First-principles data

When unstrained SrSe (6-coordinated) is measured, the bulk modulus is 45.2 GPa. Within SevenNet-l3i5+D3(BJ) (machine-learned potential), SrSe in Fm-3m (on the lattice of SrTe) is found to have a bulk modulus of 16 GPa.
Within PBE, ordered VTa0.5Nb0.5O4 in #44 is found to have a longest distance from V to its first shell of neighbours of 2.038 Å.